Computed values

rev-vdW-DF2 on r2SCAN+rVV10 geometries predicts that the reaction Ge-Ge + H2S → Ge-SH + H-Ge of one molecule with one Ge-Ge bond in a-GeSe (typical-bond average, N = 3) (remark: the same calculation in r2SCAN+rVV10 missed its lab check on reaction energies; a learned potential made the glass; many such bonds gave no path; at some sites the attacked bond doesn't fully break; at some sites it includes a lasting rearrangement of the glass) has an energy of the product minus that of the free molecule plus the empty glass of 0.79 eV.
r2SCAN+rVV10//rev-vdW-DF2 gives the reaction SiH2I2* → SiH2I* + I* on Si-terminated tetragonal MoSi2(112) precovered with 3.6 (Cp) per nm² (supercell area of 1.65 nm²) (remark: not checked against measurements; the layer rearranges into a higher form than its reference, and a lower one may exist; the search may have missed a lower arrangement of the layer) an energy of reaction with all species adsorbed separately of 0.01 eV.